| compound | system | functional | remark | reactant adsorption energy (negative if bound) [eV] | energy of the separated products relative to the separated reactants [eV] | reaction energy ΔE at the best site sampled, with reactants and products at infinite separation [eV] | ΔE (separated reactants → adsorbed products, before desorption) [eV] |
|---|---|---|---|---|---|---|---|
| (101) surface of α-cristobalite SiO2 with 4.9 Q³ silanols per nm² | reaction O-SiH2(NEt2)* + H2O → O-SiH(NEt2)(OH)* + H2 (co-reactant's ligand exchange; following O-H* + SiH2(NEt2)2 → O-SiH2(NEt2)* + HNEt2; the grafted Si is bonded to one O of the surface), in-plane supercell area of 1.63 nm² | HSE06-D3(BJ)//r2SCAN+rVV10 | not checked against measurements | -0.73 | -1.00 | -1.13 | -0.56 |